Ta4Ru5Ga [P4/mmm]; r²SCAN; field gradient Vzz (Ga): -3.03 ×10²¹ V/m²; field gradient's asymmetry (Ga): 0.00; quadrupole coupling size (Ga): 12.5 MHz; highest NQR line (Ga): 6.26 MHz
Mg5In [Cmmm]; r²SCAN; energy of formation: -0.06 eV per atom
BaAu5 [R32]; r²SCAN; mean Bader charge (Ba): 1.38 e; mean Bader charge (Au): -0.28 e
NaSrAlH6 [F-43m]; r2SCAN shifted to the HSE06 gap; refractive index at long wavelengths: 1.87; electronic permittivity: 3.49; refractive index at 589 nm: 1.92; Abbe number: 24; onset of direct absorption at 1 per μm: 4.80 eV; calculated onset above band gap: 1.17 eV
CeRhSe3 [Pnma]; r²SCAN; net moment: 0.00 μB per atom
W2RhIr9 [P4/mmm]; r²SCAN; states at Fermi level with spin-orbit coupling: 0.75 per eV per atom; cohesive energy with spin-orbit coupling: 6.72 eV/atom
CaP3 [C2/m]; r²SCAN; bulk modulus: 56 GPa
Mg2Sb [C2/m]; r²SCAN; mean interband ε2 from 800 to 2500 nm: 13